Computed values

## W (111), 3.6 Å thick
DFT (PBEsol) results
surface energy: 3.86 J/m²
observed: W (bcc, Im-3m): mean surface energy 2.8 J/m²

## MoWSi4 (Cmmm), (100) surface, 4.5 Å film
r2SCAN meta-GGA results
remark: doubtful: it includes the strain energy of another functional's geometry
surface energy: 2.29 J/m²